intermediate in the aqueous cleavage of the Si-O bond of Si(OH)2F-OSiH3 (a cluster model of SiO2) by acid hydrolysis with H3O⁺, 1 further explicit water, etchant at 1 mol/L, associative path; at this point: adduct | ωB97M-V/SMD//B3LYP-D4 | Wiberg bond index (WBI) for the Si-O bond to the departing group 0.47 | IAO atomic charge at the Si centre 1.96 e | IAO partial charge of the leaving oxygen atom -0.85 e
adsorbate-free Co(0001), S atom (bonded to H and C, and to 2 Co of the surface) of intact adsorbed EtSH, adsorption density 1.19 nm⁻² | RPBE ΔSCF on r²SCAN+rVV10 geometries (remark: its lab check passed, but had no case like this; at best metastable, as a reacted form is lower) | S 2p3/2 XPS peak position on a Fermi-referenced binding-energy scale calibrated with one measured line 163.82 eV
layered hexagonal AlN alloyed with Ca and Si (8.33% and 8.33% of the cation sublattice, respectively), flat layers imposed, epitaxially strained to the (0001) plane of the wurtzite phase at +1% biaxial strain, single Al40Ca4Si4N48 SQS | HSE06 on r²SCAN+rVV10 geometries (remark: not checked against measurements) | energy difference from the wurtzite film, E − E_film(wurtzite) 389.3 meV per formula unit
Au5K (space group P6/mmm), DFT-r2SCAN optimised crystal structure | PBEsol + Boltzmann transport with a constant relaxation time (remark: the same calculation in r2SCAN missed its lab check on Hall coefficients for a constant mean free path) | ordinary Hall coefficient for B ∥ a and ωcτ ≪ 1 at 295 K (RH < 0 for electrons) -0.328 ×10⁻¹⁰ m³/C | initial slope dρ_H/dB of the ordinary Hall resistivity at 295 K for B ∥ c (negative if electron-like) -2.98 ×10⁻¹⁰ m³/C | orientation-averaged normal Hall coefficient at 295 K (low field, negative for n-type conduction) -1.21 ×10⁻¹⁰ m³/C
reaction AlClI(g) → AlCl(g) + I(g) | ωB97M-V//ωB97X-D3(BJ) (remark: not checked against measurements) | bond dissociation energy (BDE) at 0 K 1.34 eV
Y,F-codoped polar orthorhombic ZrO2 (Pca2₁) with Y on 3.12% of cation sites and F on 1.56% of anion sites, zero stress, single Zr31YO63F SQS, homogeneous polarization switching via the tetragonal phase | r²SCAN+rVV10 (remark: not checked against measurements) | polarization reversal barrier 41.5 meV per formula unit | energy of the switched state relative to the initial state, with the dopant sites unchanged 3.4 meV per formula unit | c-axis spontaneous polarization, half the polarization change on switching 51.7 μC/cm²
zinc-blende GaAs (space group F-43m), interstitial Mg, charge +2, no free-carrier scattering, 1e20 defects/cm³ | r²SCAN + T-matrix and Boltzmann transport (remark: this method missed its lab check on dopants that give free carriers; the defect's scattering is probably a little low) | κL (300 K, massless defect, IFC perturbation only) 30.6 W/(m K)
AlNi (space group Pm-3m), Pt diffusion via vacancies, substituting for Al, as a complex with a vacant Al site | r²SCAN (remark: not checked against measurements) | vacancy–solute binding energy, positive for attraction 0.35 eV
GaN (wurtzite), Mg content 12.5% and Si content 12.5% of cation sites, unstressed single-domain crystal, disorder represented by a single Ga36Mg6Si6N48 quasirandom cell | PBEsol (remark: not checked against measurements) | elastic constant C11 325 GPa | elastic constant C12 123 GPa | elastic constant C13 94 GPa | elastic constant C33 348 GPa | elastic constant C44 88 GPa
GaEt3 adsorbed on bare Ge(100), with buckled dimers (p(2×2)), coverage 0.78 per nm², reacted: split into GaC4H10 (on Ge) and C2H5 (on Ge), 1 Ga-C bond opened | rev-vdW-DF2//r²SCAN+rVV10 (remark: the same calculation in r2SCAN+rVV10 missed its lab check; other products may be lower) | energy of reactive adsorption from the gas phase, negative for exothermic adsorption -2.05 eV
Si(OH)3-OSiH3 + NH2OH(aq) (Si–O cleavage, attack via the etchant's O, SiO2 cluster model), with 3 extra explicit water molecules and 1 M etchant, via an associative route | ωB97M-V/SMD//B3LYP-D4 (remark: this method missed its lab check) | E_elec(PC) rel. to isolated reactants -16.7 kJ mol⁻¹
antipolar orthorhombic (Pbca) Hf0.5Zr0.5O2 with Cd on 9.38% of the cation sites and compensating vacancies on 4.69% of the O sites, stress-free, one quasi-random Zr15Hf14Cd3O61 cell | HSE06 on r²SCAN+rVV10 geometries (remark: not checked against measurements; the polar phase is strongly distorted; a more distorted form of the stress-free polar phase is lower) | shift of the highest occupied level from its position in the polar Pca2_1 phase, using anion alignment -0.05 eV | ΔEC relative to the polar Pca21 phase (aligned at the anions) -0.18 eV